DFT results

## gas-phase dissociative ionization e⁻ + SiMe2(NCO) → SiMe2⁺ + NCO + 2 e⁻
B2GP-PLYP-D3(BJ)//ωB97X-D3(BJ) results
remark: not checked against measurements
thermodynamic threshold energy at 0 K: 11.90 eV